Calculations on Mg on In's site next to Zr on In's site in bixbyite In2O3 (space group Ia-3) (charge +1, spin 1/2, on the In site with 6 O at a mean 2.18 Å and the In site with 6 O at a mean 2.19 Å, about C1 symmetry, nucleus: In with 6 O at 2.12 to 2.32 Å, 4.82 Å from the atom with the most spin) with DD-PBE0 on HSE06 geometries yield a C$_{Q}$(¹¹⁵In) of -93.3 MHz and a net spin within the atom's Voronoi cell of 0.000 electrons.